- TaWMo2S8 (Pmm2): GFN1-xTB (tight binding) (remark: without LO-TO splitting) highest zone-center phonon frequency 430 cm⁻¹
- MoSe2, atomically thin sheet, isotropic in-plane strain of -0.5%: revPBE (remark: without LO-TO splitting) highest zone-center phonon frequency 333 cm⁻¹
- cubic TiMoCoNi (#216): PBE (remark: without LO-TO splitting) highest zone-center phonon frequency 230 cm⁻¹
- monoclinic InGa2Al3Sb6 (#6): PET-OMat-S+D3(BJ) (machine-learned potential) (remark: without LO-TO splitting) highest zone-center phonon frequency 326 cm⁻¹
- monoclinic ordered In0.5Ga0.5AlS3 (#8): MACE-MPA-0 (machine-learned potential) (remark: without LO-TO splitting) highest zone-center phonon frequency 477 cm⁻¹
- auricupride (AuCu3): MACE-MPA-0 (machine-learned potential) (remark: without LO-TO splitting) highest zone-center phonon frequency 202 cm⁻¹
- monoclinic CoPt2NiV4 (#6): SevenNet-0 (machine-learned potential) (remark: without LO-TO splitting) highest zone-center phonon frequency 245 cm⁻¹
- trigonal Au3Bi3In2Sn (#156): SevenNet-0 (machine-learned potential) (remark: without LO-TO splitting) highest zone-center phonon frequency 105 cm⁻¹